According to r2SCAN meta-GGA, PtZrSi [#186] has a DOS within ~0.2 eV of E_F of 0.220 states/eV per atom.

At the mBEEF level, RbSb2(110) [#12] (film thickness 4.0 Å) (remark: doubtful: it includes the strain energy of another functional's geometry) shows an E_surf of 0.31 J m⁻².